DFT results

Cd<sub>2</sub>SSe<sub>2</sub>Zn (space group Cmc2<sub>1</sub>, #36), Cu on the Zn site (Cu<sub>Zn</sub>), on 1 of 6 sublattice sites; DFT (PBEsol) (remark: doubtful); substitutional energy: 1.68 eV
Ba2Ag3In4Ga (space group C222), Pb substituting for In (site 3 of 3), 1 in 12; DFT (r2SCAN); substitutional energy: 0.08 eV
manganese hafnium tin oxide Mn<sub>2</sub>HfSnO<sub>6</sub> (space group R3, #146), Ga on the Mn site (Ga<sub>Mn</sub>) (6-fold site), on 1 of 8 sublattice sites; DFT (PBEsol); substitutional energy: 0.59 eV
WC-type CMo, Li on the Mo site (Li<sub>Mo</sub>), on 1 of 18 sublattice sites; rMS-RPBEl (remark: doubtful: it includes the strain energy of another functional's geometry); substitutional energy: 3.89 eV
α-C<sub>2</sub>SiTi<sub>3</sub>, Ge on the C site (Ge<sub>C</sub>), on 1 of 16 sublattice sites; PET-MAD-S 1.6 (machine-learned potential); substitutional energy: 3.65 eV
lanthanum palladium silver silicide La<sub>2</sub>Pd<sub>4</sub>AgSi<sub>3</sub> (space group P-4m2, #115), Al on the Si site (Al<sub>Si</sub>) (4-fold site), on 1 of 12 sublattice sites; DFT (PBEsol); substitutional energy: -0.07 eV
magnesium vanadium iodide MgVI<sub>4</sub> (space group R-3m, #166), Sr on the Mg site (Sr<sub>Mg</sub>), on 1 of 4 sublattice sites; r²SCAN+D3(BJ)-ATM; substitutional energy: -1.58 eV
intermetallic Nb<sub>3</sub>Ru (space group Pm-3n, #223), Ta on the Nb site (Ta<sub>Nb</sub>), on 1 of 24 sublattice sites; DFT (PBEsol); substitutional energy: -0.09 eV
intermetallic SrMg<sub>4</sub>Y<sub>3</sub> (space group P4/mmm, #123), Cd on the Mg site (Cd<sub>Mg</sub>), on 1 of 16 sublattice sites; WC (remark: doubtful: it includes the strain energy of another functional's geometry); substitutional energy: -0.58 eV
hafnium titanium aluminum carbide HfTi<sub>4</sub>Al<sub>2</sub>C<sub>3</sub> (space group R3m, #160), Zr on the Hf site (Zr<sub>Hf</sub>), on 1 of 4 sublattice sites; DFT (r2SCAN); substitutional energy: 0.14 eV
intermetallic TaPd (space group P4/nmm, #129), Pb on the Ta site (Pb<sub>Ta</sub>), on 1 of 16 sublattice sites; hybrid DFT (HSE06); substitutional energy: 1.24 eV
Pb7SSe2Te4 (space group P1), Bi substituting for Te (site 4 of 4), 1 in 8; MACE-MPA-0 (machine-learned potential); substitutional energy: 1.34 eV